Calculated properties

Ge in place of one Ni atom 3.8 Å below the Si-terminated NiSi2(111) surface was studied in BEEF-vdW on rescaled rev-vdW-DF2 geometries (remark: the same calculation in rev-vdW-DF2 missed its lab check on pure metals), where its Ge-on-Ni substitutional formation energy E_form with chemical potentials from the elemental solids (Ni ferromagnetic) equals 3.73 eV.